Calculated properties

r2SCAN predicts that Li₂PtSi (space group No. 216) has a phonon-limited resistivity at 300 K of 10.1 μΩ cm.

PBEsol gives BaAg2Ge2 (space group I4/mmm) a phonon-limited resistivity at 300 K of 15.0 μΩ cm.

r2SCAN gives A15 Nb₃Os a phonon-limited resistivity at 300 K of 24.1 μΩ cm.

r2SCAN gives Th₃Si₄ (space group No. 71) a phonon-limited resistivity at 300 K of 29.3 μΩ cm.

r2SCAN predicts that zirconium silicon selenide (space group No. 129) has a phonon-limited resistivity at 300 K of 21.2 μΩ cm.

r2SCAN predicts that HfCu (space group P4/nmm) has a phonon-limited resistivity at 300 K of 17.4 μΩ cm.

r2SCAN predicts that ThPa₃Co₄Sn₄ (space group No. 121) has a phonon-limited resistivity at 300 K of 189.7 μΩ cm.

r2SCAN predicts that Li₂IrAl (space group No. 216) has a phonon-limited resistivity at 300 K of 6.4 μΩ cm.

r2SCAN gives Sc3SiS2 (space group Immm) a phonon-limited resistivity at 300 K of 17.4 μΩ cm.

PBEsol gives strontium subnitride (space group No. 164) a phonon-limited resistivity at 300 K of 8.4 μΩ cm.

r2SCAN gives BaMg2Ag4Si2 (space group P4/mmm) a phonon-limited resistivity at 300 K of 15.8 μΩ cm.

PBEsol predicts that SrNiN (space group No. 131) has a phonon-limited resistivity at 300 K of 4.8 μΩ cm.

r2SCAN predicts that HfGeAs (space group No. 129) has a phonon-limited resistivity at 300 K of 19.9 μΩ cm.

r2SCAN predicts that ScRhBi (space group No. 216) has a phonon-limited resistivity at 300 K of 30.4 μΩ cm.

PBEsol gives CaNiGeH (space group P4/nmm) a phonon-limited resistivity at 300 K of 22.6 μΩ cm.

PBEsol gives Lu₃NiGa₅ (space group No. 189) a phonon-limited resistivity at 300 K of 25.4 μΩ cm.